Simulation summary

Task: estimate the PBEsol result for a single Mg adatom on Hf(0001).
Answer: distance to the nearest Hf atom (at the easiest hop's saddle) 2.97 Å, height above the clean surface's outermost atom (at the easiest hop's saddle) 2.41 Å and magnitude of its Hirshfeld spin moment (at the easiest hop's saddle) 0.00 μB